{"formula": "MgO", "sg": "Fm-3m", "case": "Na on Mg's site next to a vacancy of O, in its lowest form at each charge", "xc": "HSE", "remark": "not checked against measurements", "relaxation volume (charge +1, Fermi level at the valence band top) [Å³]": 8.1, "relaxation volume (charge +1, Fermi level at the conduction band bottom) [Å³]": 18.5, "slope of the formation energy with tensile biaxial strain in the (001) plane (charge +1, Fermi level at the valence band top, minimum over orientations) [meV/%]": -167, "slope of the formation energy with tensile biaxial strain in the (001) plane (charge +1, Fermi level at the valence band top, maximum over orientations) [meV/%]": -90, "slope of the formation energy with tensile strain under uniaxial stress along [110] (charge +1, Fermi level at the valence band top, minimum over orientations) [meV/%]": -80, "slope of the formation energy with tensile strain under uniaxial stress along [110] (charge +1, Fermi level at the valence band top, maximum over orientations) [meV/%]": -43}
{"formula": "zinc-blende ZnS", "sg": "F-43m", "case": "Cl on S's site next to interstitial H, in its lowest form at each charge", "xc": "DD-r2SCAN", "remark": "not checked against measurements", "relaxation volume (charge 0) [Å³]": 8.6, "slope of the formation energy with tensile biaxial strain in the (001) plane (charge 0, minimum over orientations) [meV/%]": -58, "slope of the formation energy with tensile biaxial strain in the (001) plane (charge 0, maximum over orientations) [meV/%]": 14, "slope of the formation energy with tensile strain under uniaxial stress along [110] (charge 0, minimum over orientations) [meV/%]": -30, "slope of the formation energy with tensile strain under uniaxial stress along [110] (charge 0, maximum over orientations) [meV/%]": 39}
{"formula": "ordered Hf0.5Zr0.5O2", "sg": "Pc", "case": "point defect C_O, ordered phase of the alloy, minimum-energy defect configuration at each q", "xc": "HSE", "remark": "not checked against measurements", "relaxation volume (charge +2, Fermi level at the valence band top) [Å³]": 5.3, "relaxation volume (charge +2, Fermi level at the conduction band bottom) [Å³]": 8.8, "slope of the formation energy with tensile biaxial strain in the (001) plane (charge +2, Fermi level at the valence band top) [meV/%]": -30, "slope of the formation energy with tensile strain under uniaxial stress along [100] (charge +2, Fermi level at the valence band top) [meV/%]": -1}
{"formula": "wurtzite AlN", "sg": "P63mc", "case": "B on Al's site next to interstitial N, in its lowest form at each charge", "xc": "DD-r2SCAN", "remark": "not checked against measurements", "relaxation volume (charge 0) [Å³]": 0.2, "slope of the formation energy with tensile biaxial strain in the (001) plane (charge 0) [meV/%]": -66, "slope of the formation energy with tensile strain under uniaxial stress along [100] (charge 0, minimum over orientations) [meV/%]": -74, "slope of the formation energy with tensile strain under uniaxial stress along [100] (charge 0, maximum over orientations) [meV/%]": 78}
{"formula": "β-Ga2O3", "sg": "C2/m", "case": "point defect Hg_Ga, charge-state-specific ground-state geometry", "xc": "r²SCAN", "remark": "not checked against measurements", "relaxation volume (charge -1, Fermi level at the valence band top) [Å³]": 13.9, "relaxation volume (charge -1, Fermi level at the conduction band bottom) [Å³]": 6.7, "slope of the formation energy with tensile biaxial strain in the (001) plane (charge -1, Fermi level at the valence band top) [meV/%]": -252, "slope of the formation energy with tensile strain under uniaxial stress along [100] (charge -1, Fermi level at the valence band top) [meV/%]": -50}
{"formula": "Al3Y", "sg": "P63/mmc", "case": "point defect N_i", "xc": "r²SCAN", "relaxation volume (288-site supercell) [Å³]": 1.7, "distance from the defect atom to the nearest Al atom [Å]": 1.96, "Bader charge of the N defect atom [e]": -2.39}
{"formula": "RhSi", "sg": "Pnma", "case": "point defect V_Si", "xc": "r²SCAN", "relaxation volume (96-site supercell) [Å³]": -4.0}
{"formula": "beta-Si3N4", "case": "nearest-neighbor S_N–V_N pair, in the lowest-lying minimum on its diffusion path", "xc": "GGA-PBEsol", "remark": "a rival form or path lies close; not checked against measurements", "relaxation volume (charge +2, Fermi level at the valence band top) [Å³]": 9.3, "relaxation volume (charge +2, Fermi level at the conduction band bottom) [Å³]": 13.5}
{"formula": "Si2N2O", "sg": "Cmc21", "case": "vacancy of O, in its lowest form at each charge", "xc": "r²SCAN", "remark": "not checked against measurements", "relaxation volume (charge -1, Fermi level at the valence band top) [Å³]": -4.3, "relaxation volume (charge -1, Fermi level at the conduction band bottom) [Å³]": -14.9}
{"formula": "hexagonal GaN", "case": "nearest-neighbor Li_Ga–O_N pair, charge-state-specific ground-state geometry", "xc": "DD-r2SCAN", "remark": "not checked against measurements", "relaxation volume (charge 0) [Å³]": 1.6, "slope of the formation energy with tensile biaxial strain in the (001) plane (charge 0) [meV/%]": -72, "slope of the formation energy with tensile strain under uniaxial stress along [100] (charge 0, minimum over orientations) [meV/%]": -25, "slope of the formation energy with tensile strain under uniaxial stress along [100] (charge 0, maximum over orientations) [meV/%]": -23}
{"formula": "GaP", "sg": "F-43m", "case": "Y_Ga at the (110) APB, after in-plane rigid-body translation from the ideal configuration, in the 0 charge state", "xc": "r2SCAN (VASP)", "relaxation volume (far from the fault) [Å³]": 19.3}
{"formula": "Al3Zr", "sg": "Pm-3m", "case": "Cl substituting for Al in an off-center position", "xc": "r²SCAN", "relaxation volume (216-site supercell) [Å³]": 11.4, "distance from the defect atom to the nearest Al atom [Å]": 2.36, "displacement of the Cl defect atom from the center of its site [Å]": 0.74, "Bader charge of the Cl defect atom [e]": -1.07}
{"formula": "C", "sg": "Fd-3m", "case": "B on C's site next to interstitial H, in its lowest form at each charge", "xc": "HSE", "remark": "the pair may not be bound", "relaxation volume (charge -1, Fermi level at the valence band top) [Å³]": 6.6, "relaxation volume (charge -1, Fermi level at the conduction band bottom) [Å³]": 5.8, "slope of the formation energy with tensile biaxial strain in the (001) plane (charge -1, Fermi level at the valence band top, minimum over orientations) [meV/%]": -355, "slope of the formation energy with tensile biaxial strain in the (001) plane (charge -1, Fermi level at the valence band top, maximum over orientations) [meV/%]": -317, "slope of the formation energy with tensile strain under uniaxial stress along [110] (charge -1, Fermi level at the valence band top, minimum over orientations) [meV/%]": -284, "slope of the formation energy with tensile strain under uniaxial stress along [110] (charge -1, Fermi level at the valence band top, maximum over orientations) [meV/%]": -64}
{"formula": "HfO2", "sg": "Pca21", "case": "interstitial H next to interstitial H, in its lowest form at each charge", "xc": "r²SCAN", "remark": "not checked against measurements", "relaxation volume (charge -2, Fermi level at the valence band top) [Å³]": 6.9, "relaxation volume (charge -2, Fermi level at the conduction band bottom) [Å³]": 3.3, "slope of the formation energy with tensile biaxial strain in the (001) plane (charge -2, Fermi level at the valence band top) [meV/%]": -47, "slope of the formation energy with tensile strain under uniaxial stress along [100] (charge -2, Fermi level at the valence band top) [meV/%]": 64}
{"formula": "monoclinic ZrO2", "sg": "P21/c", "case": "interstitial Cr, in the lowest form on its migration path", "xc": "GGA-PBEsol", "remark": "a rival form or path lies close; not checked against measurements", "relaxation volume (charge +3, Fermi level at the valence band top) [Å³]": 6.1, "relaxation volume (charge +3, Fermi level at the conduction band bottom) [Å³]": 8.9}
{"formula": "CuAl2", "sg": "I4/mcm", "case": "Sn on Al's site", "xc": "r²SCAN", "relaxation volume (192-site supercell) [Å³]": 9.3, "distance from the defect atom to the nearest Cu atom [Å]": 2.65, "displacement of the Sn defect atom from the center of its site [Å]": 0.12, "Bader charge of the Sn defect atom [e]": -0.35}
{"formula": "Al8Mo3", "sg": "C2/m", "case": "point defect V_Al, Al(4i), nearest neighbor Al at 2.68 Å, β = 101°", "xc": "r²SCAN", "relaxation volume (220-site supercell) [Å³]": -5.2, "distance from the vacant site to the nearest Al atom [Å]": 2.50}
{"formula": "MnP-type NiSi", "sg": "Pnma", "case": "point defect N_Si", "xc": "RPBE", "remark": "not checked against measurements", "relaxation volume [Å³]": -3.6, "slope of the formation energy with tensile biaxial strain in the (001) plane [meV/%]": 89, "slope of the formation energy with tensile strain under uniaxial stress along [100] [meV/%]": 8}
{"formula": "4H-SiC", "sg": "P63mc", "case": "point defect Ni_i, charge-state-specific ground-state geometry", "xc": "r²SCAN", "remark": "not checked against measurements", "relaxation volume (charge +1, Fermi level at the valence band top) [Å³]": 9.1, "relaxation volume (charge +1, Fermi level at the conduction band bottom) [Å³]": 9.5, "slope of the formation energy with tensile biaxial strain in the (001) plane (charge +1, Fermi level at the valence band top) [meV/%]": -266, "slope of the formation energy with tensile strain under uniaxial stress along [100] (charge +1, Fermi level at the valence band top, minimum over orientations) [meV/%]": -113, "slope of the formation energy with tensile strain under uniaxial stress along [100] (charge +1, Fermi level at the valence band top, maximum over orientations) [meV/%]": -93}
{"formula": "low quartz (SiO2)", "case": "nearest-neighbor N_O–H_i pair, charge-state-specific ground-state geometry", "xc": "HSE", "remark": "not checked against measurements", "relaxation volume (charge +1, Fermi level at the valence band top) [Å³]": 2.6, "relaxation volume (charge +1, Fermi level at the conduction band bottom) [Å³]": 19.4}
{"formula": "Al3Ti", "sg": "I4/mmm", "case": "point defect W_Al, Al 4d site, D0_22 structure", "xc": "r²SCAN", "relaxation volume (256-site supercell) [Å³]": 1.5, "distance from the defect atom to the nearest Al atom [Å]": 2.72, "Bader charge of the W defect atom [e]": -2.79}
{"formula": "alpha-Al2O3", "case": "point defect Al_i, charge-state-specific ground-state geometry", "xc": "r²SCAN", "remark": "not checked against measurements", "relaxation volume (charge +3, Fermi level at the valence band top) [Å³]": 13.4, "relaxation volume (charge +3, Fermi level at the conduction band bottom) [Å³]": 37.3, "slope of the formation energy with tensile biaxial strain in the (001) plane (charge +3, Fermi level at the valence band top) [meV/%]": 125, "slope of the formation energy with tensile strain under uniaxial stress along [100] (charge +3, Fermi level at the valence band top) [meV/%]": 44}
{"formula": "Cu2O", "sg": "Pn-3m", "case": "Mg on Cu's site, in its lowest form at each charge", "xc": "r²SCAN", "remark": "not checked against measurements", "relaxation volume (charge 0) [Å³]": -11.1}
{"formula": "L12 Al3Sc", "case": "point defect Pd_Sc", "xc": "r²SCAN", "remark": "not checked against measurements", "relaxation volume [Å³]": -1.5, "slope of the formation energy with tensile biaxial strain in the (001) plane (minimum over orientations) [meV/%]": -2, "slope of the formation energy with tensile biaxial strain in the (001) plane (maximum over orientations) [meV/%]": 44, "slope of the formation energy with tensile strain under uniaxial stress along [100] (minimum over orientations) [meV/%]": -20, "slope of the formation energy with tensile strain under uniaxial stress along [100] (maximum over orientations) [meV/%]": 18}
{"formula": "diamond cubic Si", "sg": "Fd-3m", "case": "interstitial Ta, in its lowest form at each charge", "xc": "HSE", "remark": "the spin is unsure", "relaxation volume (charge +1, Fermi level at the valence band top) [Å³]": 8.9, "relaxation volume (charge +1, Fermi level at the conduction band bottom) [Å³]": 6.1, "slope of the formation energy with tensile biaxial strain in the (001) plane (charge +1, Fermi level at the valence band top) [meV/%]": -68, "slope of the formation energy with tensile strain under uniaxial stress along [110] (charge +1, Fermi level at the valence band top) [meV/%]": -32}
{"formula": "Ru", "sg": "P63/mmc", "case": "interstitial Cl, most stable site, Cl next to 6 Ru", "xc": "r²SCAN", "remark": "rough, from a coarse k-mesh", "relaxation volume [Å³]": 19.3}
{"formula": "anatase TiO2", "sg": "I41/amd", "case": "vacancy of Ti, in its lowest form at each charge", "xc": "HSE", "remark": "a doubtful state; not checked against measurements", "relaxation volume (charge 0) [Å³]": 8.2}
{"formula": "B2 NiAl", "sg": "Pm-3m", "case": "point defect Cu_Al", "xc": "r²SCAN", "remark": "not checked against measurements", "relaxation volume [Å³]": -1.9, "slope of the formation energy with tensile biaxial strain in the (001) plane [meV/%]": 15, "slope of the formation energy with tensile strain under uniaxial stress along [100] [meV/%]": 5}
{"formula": "alpha-BeO", "case": "point defect F_O, charge-state-specific ground-state geometry", "xc": "r²SCAN", "remark": "not checked against measurements", "relaxation volume (charge -1, Fermi level at the valence band top) [Å³]": 9.0, "relaxation volume (charge -1, Fermi level at the conduction band bottom) [Å³]": 1.1, "slope of the formation energy with tensile biaxial strain in the (001) plane (charge -1, Fermi level at the valence band top) [meV/%]": -120, "slope of the formation energy with tensile strain under uniaxial stress along [100] (charge -1, Fermi level at the valence band top, minimum over orientations) [meV/%]": -50, "slope of the formation energy with tensile strain under uniaxial stress along [100] (charge -1, Fermi level at the valence band top, maximum over orientations) [meV/%]": -35}
{"formula": "InGaZnO4", "sg": "P2/m", "case": "nearest-neighbor Al_Zn–Li_Zn pair, ordered cation distribution, stable (not metastable) configuration for each charge state", "xc": "HSEsol", "remark": "not checked against measurements", "relaxation volume (charge +1, Fermi level at the valence band top) [Å³]": -3.8, "relaxation volume (charge +1, Fermi level at the conduction band bottom) [Å³]": -0.2}
{"formula": "Cu3Al", "sg": "Pmmn", "case": "point defect V_Cu, Wyckoff multiplicity 4, point symmetry m.., axes chosen so that b > a", "xc": "r²SCAN", "relaxation volume (128-site supercell) [Å³]": -3.2}
{"formula": "TiSi", "sg": "Pnma", "case": "point defect Cu_Ti", "xc": "r²SCAN", "relaxation volume (192-site supercell) [Å³]": -0.7, "distance from the defect atom to the nearest Si atom [Å]": 2.41, "displacement of the Cu defect atom from the center of its site [Å]": 0.18, "Bader charge of the Cu defect atom [e]": 0.08}